Calculated properties

compound; system; method; remark; result
OH-terminated α-cristobalite SiO2(101) with 4.9 OH nm⁻² as single silanols; "reaction O-SiHCl2* + H2O2 → O-SiHCl(OOH)* + HCl (co-reactant's ligand exchange; following O-H* + SiHCl3 → O-SiHCl2* + HCl; the grafted Si is bonded to one O of the surface), calculated in a cell of 1.63 square nanometers"; transition-state theory on HSE06-D3(BJ)//r2SCAN+rVV10 with a ωB97M-V cluster correction; "r2SCAN+rVV10 missed its lab check on barriers; a higher saddle may lie on the way"; "log10 of the rate of crossing the barrier in s⁻¹ (from the gas at 1 Torr, per free site, 100 °C) -1.3; log10 of the rate of crossing the barrier in s⁻¹ (from the gas at 1 Torr, per free site, 200 °C) -1.2; log10 of the rate of crossing the barrier in s⁻¹ (from the gas at 1 Torr, per free site, 300 °C) -1.0; log10 of the rate of crossing the barrier in s⁻¹ (from the gas at 1 Torr, per free site, 400 °C) -1.0; log10 of the rate constant of crossing the barrier in s⁻¹ (from the adsorbed state, 100 °C) 2.9; log10 of the rate constant of crossing the barrier in s⁻¹ (from the adsorbed state, 200 °C) 4.6"
(110)-oriented GaP surface, otherwise free of adsorbates; "reaction AsH3(g) + CH3* → AsH2* + CH4(g) (exchange with a surface group; the molecule's H atom bonds to the surface group's C atom, and the rest of the molecule stays on the surface) at a surface Ga atom, one P neighbour carrying H, 1.25 nm² slab cell"; transition-state theory on r2SCAN+rVV10; not checked against measurements; "log10 of the rate of crossing the barrier in s⁻¹ (from the gas at 1 Torr, per free site, 400 °C) -0.3; log10 of the rate of crossing the barrier in s⁻¹ (from the gas at 1 Torr, per free site, 550 °C) 0.0; log10 of the rate of crossing the barrier in s⁻¹ (from the gas at 1 Torr, per free site, 700 °C) 0.3; log10 of the rate constant of crossing the barrier in s⁻¹ (from the adsorbed state, 400 °C) 4.6; log10 of the rate constant of crossing the barrier in s⁻¹ (from the adsorbed state, 550 °C) 5.9; log10 of the rate constant of crossing the barrier in s⁻¹ (from the adsorbed state, 700 °C) 6.8"
β-Si3N4(0001) with 6.0 OH and 6.0 NH per nm²; reaction O-H* + InMe3 → O-InMe2* + CH4 (first ligand exchange), 1.50 nm² cell; transition-state theory on HSE06-D3(BJ)//r2SCAN+rVV10 with a ωB97M-V cluster correction; r2SCAN+rVV10 missed its lab check on barriers; "log10 of the rate of crossing the barrier in s⁻¹ (from the gas at 1 Torr, per free site, 100 °C) 2.9; log10 of the rate of crossing the barrier in s⁻¹ (from the gas at 1 Torr, per free site, 200 °C) 2.5; log10 of the rate of crossing the barrier in s⁻¹ (from the gas at 1 Torr, per free site, 300 °C) 2.3; log10 of the rate of crossing the barrier in s⁻¹ (from the gas at 1 Torr, per free site, 400 °C) 2.2; log10 of the rate constant of crossing the barrier in s⁻¹ (from the adsorbed state, 100 °C) 4.3; log10 of the rate constant of crossing the barrier in s⁻¹ (from the adsorbed state, 200 °C) 6.3"
Ge(111), with one H on each top Ge atom; etch step (*Ge)GeCl3 + H2O(g) → *GeH + GeCl3(OH)(g) (H2O breaking the last Ge-Ge back bond), 1.25 nm² cell; transition-state theory on HSE06-D3(BJ)//r2SCAN+rVV10 with a ωB97M-V cluster correction; r2SCAN+rVV10 missed its lab check on barriers; "log10 of the rate of crossing the barrier in s⁻¹ (from the gas at 1 Torr, per free site, 25 °C) -36.1; log10 of the rate of crossing the barrier in s⁻¹ (from the gas at 1 Torr, per free site, 250 °C) -19.6; log10 of the rate of crossing the barrier in s⁻¹ (from the gas at 1 Torr, per free site, 600 °C) -10.7; log10 of the rate constant of crossing the barrier in s⁻¹ (from the adsorbed state, 25 °C) -30.5; log10 of the rate constant of crossing the barrier in s⁻¹ (from the adsorbed state, 250 °C) -12.8"
otherwise clean GaAs(001) surface in its c(4×4)α reconstruction; "reaction AsH3(g) + Cl* → AsH2* + HCl(g) (exchange with a surface group; the molecule's H atom bonds to the surface group's Cl atom, and the rest of the molecule stays on the surface) at a surface Ga atom, H-capped neighbouring As, middle dimer of the block, lateral cell 1.28 nm²"; transition-state theory on RPBE//r2SCAN+rVV10; "not checked against measurements; a lower path may exist; the barrier may be largely the molecule's release from another site"; "log10 of the rate of crossing the barrier in s⁻¹ (from the gas at 1 Torr, per free site, 400 °C) -7.2; log10 of the rate of crossing the barrier in s⁻¹ (from the gas at 1 Torr, per free site, 550 °C) -5.3; log10 of the rate of crossing the barrier in s⁻¹ (from the gas at 1 Torr, per free site, 700 °C) -3.9"
Si0.5Ge0.5(100)-(2×1), with one H on each dimer atom; "etch step (*Si)GeF3 + HF(g) → *SiH + GeF4(g) (HF breaking the last Ge-Si back bond; once the site has reacted with 2 HF), at the Ge that starts bonded to F at 1.73, F at 1.75, F at 1.75 and Si at 2.39 Å, whose 2.39 Å bond breaks, 1.22 nm² cell"; transition-state theory on HSE06-D3(BJ)//r2SCAN+rVV10 with a CCSD(T) cluster correction; "r2SCAN+rVV10 missed its lab check on barriers; one random arrangement of the alloy"; "log10 of the rate of crossing the barrier in s⁻¹ (from the gas at 1 Torr, per free site, 25 °C) -31.7; log10 of the rate of crossing the barrier in s⁻¹ (from the gas at 1 Torr, per free site, 250 °C) -16.9; log10 of the rate of crossing the barrier in s⁻¹ (from the gas at 1 Torr, per free site, 600 °C) -8.9; log10 of the rate constant of crossing the barrier in s⁻¹ (from the adsorbed state, 25 °C) -27.1; log10 of the rate constant of crossing the barrier in s⁻¹ (from the adsorbed state, 250 °C) -10.2; log10 of the rate constant of crossing the barrier in s⁻¹ (from the adsorbed state, 600 °C) -1.2"
Si(100)-2×1 with the dangling bond of every dimer atom saturated by one I; etch step (*Si)2(*SiI)SiI + H2O(g) → (*Si)2(*SiI)Si(OH) + HI(g) (H2O replacing I), computational cell spanning 1.18 nm² in the surface plane; transition-state theory on HSE06-D3(BJ)//r2SCAN+rVV10; "r2SCAN+rVV10 missed its lab check on barriers; a higher saddle may lie on the way; includes the strain of a crowded layer"; "log10 of the rate of crossing the barrier in s⁻¹ (from the gas at 1 Torr, per free site, 25 °C) -13.8; log10 of the rate of crossing the barrier in s⁻¹ (from the gas at 1 Torr, per free site, 250 °C) -7.3; log10 of the rate of crossing the barrier in s⁻¹ (from the gas at 1 Torr, per free site, 600 °C) -3.8; log10 of the rate constant of crossing the barrier in s⁻¹ (from the adsorbed state, 25 °C) -8.2; log10 of the rate constant of crossing the barrier in s⁻¹ (from the adsorbed state, 250 °C) -0.9"
adsorbate-free α-Al2O3(0001); etch step NF3(g) → F (on 1 Al) + NF2 (on 1 O), with the surface's O-Al and O-Al formed (NF3 breaking its N-F bond), simulation cell with a 1.37 nm² cross-section parallel to the surface; transition-state theory on RPBE//r2SCAN+rVV10; "not checked against measurements; a lower path may exist"; "log10 of the rate of crossing the barrier in s⁻¹ (from the gas at 1 Torr, per free site, 25 °C) -2.2; log10 of the rate of crossing the barrier in s⁻¹ (from the gas at 1 Torr, per free site, 250 °C) -0.3; log10 of the rate of crossing the barrier in s⁻¹ (from the gas at 1 Torr, per free site, 600 °C) 0.9"
β-ZrF4(-111); ligand transfer F* + BBr3 → Br* + BFBr2, which hands Br to a top Zr atom (originally bonded to 6 F), 1.80 nm² cell; transition-state theory on RPBE//r2SCAN+rVV10; r2SCAN+rVV10 missed its lab check on barriers; "log10 of the rate of crossing the barrier in s⁻¹ (from the gas at 1 Torr, per free site, 150 °C) -9.7; log10 of the rate of crossing the barrier in s⁻¹ (from the gas at 1 Torr, per free site, 250 °C) -7.7; log10 of the rate of crossing the barrier in s⁻¹ (from the gas at 1 Torr, per free site, 350 °C) -6.3"
H-covered 3C-SiC(001)-2×1; reaction SiCl2(g) + H* → SiHCl2* (insertion in a surface bond) at a surface Si atom, 1.52 nm² cell; transition-state theory on rev-vdW-DF2//r2SCAN+rVV10; not checked against measurements; "log10 of the rate of crossing the barrier in s⁻¹ (from the gas at 1 Torr, per free site, 1100 °C) 0.3; log10 of the rate of crossing the barrier in s⁻¹ (from the gas at 1 Torr, per free site, 1350 °C) 0.6; log10 of the rate of crossing the barrier in s⁻¹ (from the gas at 1 Torr, per free site, 1600 °C) 0.8; log10 of the rate constant of crossing the barrier in s⁻¹ (from the adsorbed state, 1100 °C) 9.6"
H-precovered AlN(0001), reaction site excepted; reaction InCH3(g) + NH2* → NH(InH(CH3))* (insertion in a surface bond) at a surface Al atom, three-quarters of the surface atoms H-terminated, an adjacent Al among them, A = 1.00 nm² per cell; transition-state theory on RPBE//r2SCAN+rVV10; "not checked against measurements; a higher saddle may lie on the way; a lower path may exist; the path was followed in a higher electronic state; the surface rearranged as it relaxed"; "log10 of the rate of crossing the barrier in s⁻¹ (from the gas at 1 Torr, per free site, 1100 °C) -1.9; log10 of the rate of crossing the barrier in s⁻¹ (from the gas at 1 Torr, per free site, 1350 °C) -1.2; log10 of the rate of crossing the barrier in s⁻¹ (from the gas at 1 Torr, per free site, 1600 °C) -0.6; log10 of the rate constant of crossing the barrier in s⁻¹ (from the adsorbed state, 1100 °C) 2.9; log10 of the rate constant of crossing the barrier in s⁻¹ (from the adsorbed state, 1350 °C) 4.5; log10 of the rate constant of crossing the barrier in s⁻¹ (from the adsorbed state, 1600 °C) 5.7"
HfO2(001) (monoclinic phase, bare surface); "etch step *HfCl + HCl(g) → *HfCl-Cl + H (on 1 O), where Cl is shared with Hf (HCl splitting its H-Cl bond; once the site has reacted with 1 HCl), simulation cell with a 1.06 nm² cross-section parallel to the surface"; transition-state theory on HSE06-D3(BJ)//r2SCAN+rVV10; "not checked against measurements; the surface is metastable, as it has a lower form"; "log10 of the rate of crossing the barrier in s⁻¹ (from the gas at 1 Torr, per free site, 250 °C) 4.4; log10 of the rate of crossing the barrier in s⁻¹ (from the gas at 1 Torr, per free site, 600 °C) 3.7; log10 of the rate constant of crossing the barrier in s⁻¹ (from the adsorbed state, 25 °C) 11.1; log10 of the rate constant of crossing the barrier in s⁻¹ (from the adsorbed state, 250 °C) 11.4; log10 of the rate constant of crossing the barrier in s⁻¹ (from the adsorbed state, 600 °C) 11.5"